Simulation summary

ωB97M-V//r2SCAN+rVV10 run on fivefold site of GaF3(01-12), reaction Ga* + 3 F* + 2 CF3COOH(g) → Ga vacancy + GaF(CF3COO)2(g) + 2 HF(g) at a top Ga atom (originally bonded to 5 F), periodic surface cell, 2.01 nm² in area (remark: r2SCAN+rVV10 missed its lab check on which materials etch) finished: overall energy of reaction per atom etched = 4.17 eV
LAK ΔSCF on r2SCAN geometries run on m-phase HfO2(001) contacted on both sides by TaN(001), N atom (bonded to 1 Ta at 1.97 Å and 2 Hf at 2.02 to 2.08 Å; 0.2 Å from the defect's centre; 1.9 Å into the monoclinic HfO2(001) from the electrode's outer plane) at an O vacancy (2.0 Å into the monoclinic HfO2(001) from the electrode's outer plane) in a stack (remark: atoms' shifts narrowly missed their lab check; one small model of the interface; the stack has a lower, rebuilt form; atoms move off their sites) finished: Fermi-level-referenced N 1s binding energy (calibrated with one measured line) = 396.56 eV, N 1s XPS chemical shift from the mean line of the electrode interior in the defect-free stack = -1.07 eV